{"compound": "Si", "system": "Au_Si defect, most stable configuration of each charge state", "method": "r²SCAN", "remark": "the spin is unsure", "lowest principal value of the elastic dipole (positive if it expands the crystal) (charge -1, Fermi level at the valence band top) [eV]": -7.7, "middle principal value of the elastic dipole (positive if it expands the crystal) (charge -1, Fermi level at the valence band top) [eV]": 5.7, "highest principal value of the elastic dipole (positive if it expands the crystal) (charge -1, Fermi level at the valence band top) [eV]": 5.7}
{"compound": "RuO(CH2CHCHCH2)(ads) → RuO(ads) + CH2CHCHCH2(ads) on Ru(10-11)", "method": "r2SCAN+rVV10//rev-vdW-DF2", "remark": "the same calculation in rev-vdW-DF2 missed its lab check", "activation barrier from the adsorbed reactant [eV]": 0.92}
{"compound": "diamond (C)", "system": "As_C defect, charge 0, spin 1/2, about C3v symmetry, nucleus: C with 3 C at 1.52 Å and 1 As at 1.79 Å, 1.79 Å from the atom with the most spin", "method": "HSE06", "remark": "the cell is far too small for this state", "principal ¹³C hyperfine value (smallest in size) [MHz]": 86.6, "principal ¹³C hyperfine value (middle in size) [MHz]": 86.6, "principal ¹³C hyperfine value (largest in size) [MHz]": 93.0, "core-polarization part of the isotropic ¹³C hyperfine coupling [MHz]": -0.57}
{"compound": "amorphous InGaZnO4 generated with a cooling rate of 3 K/ps", "system": "H atom (neighbours In at 1.82 Å (which has 4 O); nearest O at 2.57 and 2.75 Å) at interstitial H (charge -1; as H on metal; nearest metals In at 1.8 Å, Ga at 2.7 Å, Zn at 2.9 Å, Ga at 2.9 Å and In at 2.9 Å)", "method": "LAK on r2SCAN geometries", "remark": "such values missed their lab check, which had only other elements; a learned potential made the glass; usually not the lowest form at this charge; includes a lasting rearrangement of the glass", "quadrupole coupling C_Q of ²H [MHz]": 0.045, "field-gradient asymmetry η": 0.15}
{"compound": "amorphous SiO2 with 4.1 OH per 100 Å² of surface", "system": "reaction [C7H17NO2Si]H* + Ru(EtCp)2 → [C7H17NO2Si]Ru(EtCp)* + EtCpH (Ru(EtCp)2 = bis(ethylcyclopentadienyl)ruthenium) at a full inhibitor layer of (3-aminopropyl)triethoxysilane (bound by APTES + H* → SiC7H18NO2* + C2H6O; 1.4 per nm²), less one molecule per cell,, A = 1.45 nm², P = 10 Pa", "method": "transition-state theory on HSE06-D3(BJ)//r2SCAN+rVV10", "remark": "not checked against measurements; an unconfirmed saddle; one patch of a glass that a learned potential made; other bonds change too; the product can fall back, so it assumes a further step that takes 1 s; the separated products may be too high; the slab has a lower form; with estimated vibrations", "log10 of the net rate per site in s⁻¹, ignoring competing reactions (150 °C)": -28.6, "log10 of the net rate per site in s⁻¹, ignoring competing reactions (250 °C)": -24.4, "log10 of the net rate per site in s⁻¹, ignoring competing reactions (350 °C)": -20.7}
{"compound": "gaseous Si(SiCl3)Cl2", "system": "name: dichloro(trichlorosilyl)silicon", "method": "ωB97M-V without VV10//ωB97X-D3(BJ)", "remark": "not checked against measurements", "mean static electronic polarizability [Å³]": 18.3}
{"compound": "V_O in a-In-Ga-Zn-O (In:Ga:Zn = 3:1:1)", "system": "structure 7, 168 atoms per cell", "method": "DD-PBE0 + transition-state theory with r2SCAN prefactors", "remark": "a learned potential made the glass; not checked against measurements; the highest saddle's energy is only estimated; corrected for the glass's own relaxation", "log10 of the defect's diffusivity in cm²/s (charge +2, at 100 °C)": -13.0, "log10 of the defect's diffusivity in cm²/s (charge +2, at 200 °C)": -10.7, "log10 of the defect's diffusivity in cm²/s (charge +2, at 300 °C)": -9.1, "log10 of the defect's diffusivity in cm²/s (charge +2, at 400 °C)": -8.1}
{"compound": "GaN", "system": "Ru_i defect, net magnetization 0 μB (q = +2), 1 μB (q = +1)", "method": "r2SCAN + one-dimensional multiphonon theory with HSE06 coupling", "remark": "one charge is never the lowest (negative U); such values missed their lab check badly, and real capture can be far faster", "direct multiphonon capture cross-section at 300 K (hole capture at charge +1) [cm²]": 2.3e-22}
{"compound": "Cu(111) (clean surface)", "system": "Cl atom (bonded to P; one of 3 alike) of intact adsorbed PCl3, surface concentration Γ = 1.14 nm⁻²", "method": "PBEsol ΔSCF on r2SCAN+rVV10 geometries", "remark": "not checked against measurements; at best metastable, as a reacted form is lower", "core-level Cl 2p3/2 binding-energy shift (relative to Cl bonded to P in gaseous PCl3, after adding the adsorbate-free surface's work function) [eV]": -2.23}
{"compound": "antipolar orthorhombic (Pbca) HfO2 with Ge on 18.8% of the cation sites", "system": "stress-free, one quasi-random Hf26Ge6O64 cell", "method": "r2SCAN+rVV10", "volume per cation site [Å³]": 32.17}
{"compound": "W", "space_group": "Im-3m, #229", "system": "Cl_W defect", "method": "PBEsol", "remark": "not checked against measurements", "formation energy relative to that of Cl's most stable site [eV]": 0.00}
{"compound": "a-InGaZnO (In:Ga:Zn = 10:1:1)", "system": "O atom (bonded to 3 In at 2.05 to 2.16 Å), defect-free quenched configuration #4", "method": "r2SCAN with semicore states", "remark": "such values missed their lab check; a learned potential made the glass", "quadrupole coupling C_Q of ¹⁷O [MHz]": 4.64}